Computed values

Within r2SCAN meta-GGA, a Cd atom occupying a Mg lattice site (Cd_Mg) in B1 MgO (lowest-energy configuration for each charge state) (remark: not checked against measurements) is found to have an Ω_rel for q = +1 with E_F at the valence-band maximum of 8.7 Å^3 and a relaxation volume of the defect with charge +1, electron chemical potential at the CBM of 18.5 Å^3. Ru on the Al site (Ru_Al) in Al1 Ru1 (Pm-3m) was studied in PBEsol + dilute-defect thermodynamics with r2SCAN vibrations (remark: not checked against measurements; uses lower magnetic states in which it wasn't relaxed), where its log10 c_eq (per lattice site) at 400 °C, stoichiometric composition equals -8.1, its log10 c_eq (per lattice site) at 400 °C, Al-rich by 0.2 at.% equals -13.4 and its log10 c_eq (per lattice site) at 400 °C, Ru-rich by 0.2 at.% equals -2.7. One NO molecule in hydrogenated amorphous silicon carbonitride (SiCN:H) with 21% H (modelled as Si46N32C26H28) (at one cell's lowest site, centred 2.15 Å from the nearest atom of the undisturbed glass, closest contact N to H 2.45 Å, at rest) was studied in r2SCAN+rVV10 (remark: the glass is a bond-switching model; bonds of the glass change; the search can miss sites where the gas takes an electron or reacts; for the intact gas, which may also react with the glass), where its overall charge on the molecule by Bader partitioning equals -0.16 e, its molecular spin population as a fraction of that of the isolated molecule equals 0.99, its separation of the bonded atoms in the molecule equals 1.178 Å, its maximum atomic displacement of the glass equals 1.47 Å and its glass strain energy equals 0.05 eV. Ag on Ti's site in rutile TiO2 (P42/mnm) (net spin 1 μB at charge -2 and 0 μB at charge -3) was studied in r2SCAN meta-GGA (remark: depends on the cell's size; this method missed its lab check), where its (2−/3−) level relative to the valence band maximum equals 1.15 eV and its (2−/3−) level's depth below the conduction band minimum equals 1.07 eV. an isolated slab with 3 metal-atom layers built from bulk ferroelectric Pca21 HfO2 in the (101) orientation (c as the polar axis, unpassivated, surface polarity assigned as cleaved) was studied in r2SCAN+rVV10 (remark: not checked against measurements; the film left that phase as it relaxed, and what it became depends on the search), where its ⟨d_M–O⟩ for μ_2-O at the positive polar surface equals 1.99 Å, its ⟨q_Bader⟩ of O_2c at the positive polar surface equals -1.24 e, its ⟨d_M–O⟩ for μ_3-O at the positive polar surface equals 2.13 Å and its ⟨q_Bader⟩ of O_3c at the positive polar surface equals -1.31 e. Within transition-state theory on r2SCAN+rVV10, tetrakis(dimethylamido)hafnium adsorbed on a full inhibitor layer of benzotriazole (bound by benzotriazole + OH* → C6H4N3* + H2O; 2.1 per nm²), less one molecule per cell, on OH-terminated amorphous SiO2 (4.1 OH nm⁻²) (in-plane cell area 1.45 nm², pressure of the gas 10 Pa) (remark: not checked against measurements; one patch of a glass that a learned potential made; the reference layer relaxed to a lower form; the slab has a lower form; with estimated vibrations) is found to have a log10 θ_mol,eq (fractional, non-reactive) at 250 °C of -8.1. Within LAK with a full core hole on r2SCAN geometries, an O atom (neighbours Ga at 1.83 Å (which has 4 O), Zn at 2.08 Å (4 O), In at 2.18 Å (6 O), In at 2.35 Å (6 O)) in amorphous multicomponent oxide with In, Ga and Zn cations in a mole ratio of 3:1:2 (defect-free cell from quench 2, reconstructed into a lower-energy geometry, 1 eV spectral smearing, energy scale anchored to the experimental peak of ZnO) (remark: not checked against measurements; a learned potential made the glass) is found to have an O K-edge absorption cross section at the 1st of 2 peaks of 1.19 Mb and an O K-edge absorption cross section at the 2nd of 2 peaks of 0.70 Mb. Within ωB97M-V//ωB97X-D3(BJ), gaseous Ni(CO)3(N2) (name: tricarbonyl(dinitrogen)nickel) is found to have an E(cation//cation) − E(cation//neutral) of -0.61 eV. A Zn atom (bonded to 4 O at 1.97 to 2.01 Å) in amorphous In-Zn oxide (In:Zn = 1:3) (defect-free, quenched sample 2) was studied in r2SCAN meta-GGA (remark: such values missed their lab check; a learned potential made the glass), where its C_Q(⁶⁷Zn) equals 12.1 MHz and its asymmetry η_Q of the quadrupole coupling tensor equals 0.41. The etch step *PtCl2 + *Cl → PtCl3(g) (the Pt is an adatom, and takes Cl from the terrace) on Pt(111) with a terrace Cl density of 5.6 per nm² (lateral cell area of 1.07 nm²) was studied in transition-state theory on r2SCAN+rVV10 (remark: not checked against measurements; its electronic state is in doubt; the products lie above the transition state), where its lg(k/s⁻¹) for passage over the barrier at 25 °C equals 4.1, its lg(k/s⁻¹) for passage over the barrier at 250 °C equals 7.6 and its lg(k/s⁻¹) for passage over the barrier at 600 °C equals 9.5. Within CCSD(T)//ωB97X-D3(BJ), the gas-phase dissociation SiF(NH3) → Si(NH3) + F (remark: not checked against measurements) is found to have a 0 K bond dissociation energy of 5.85 eV. a slab model of the antipolar orthorhombic Pbca Hf0.5Zr0.5O2 (010) surface (free-standing, 2 cation layers) (indexing cell: 10.0 × 5.2 × 5.1 Å, cation order: alternating Hf/Zr planes, adsorbates: none) was studied in r2SCAN+rVV10 (remark: not checked against measurements; the film left that phase as it relaxed, and what it became depends on the search), where its average bond distance in metal layer 1 counting from the face with the higher vacuum energy equals 2.053 Å and its average bond distance in metal layer 2 counting from the face with the higher vacuum energy equals 2.056 Å.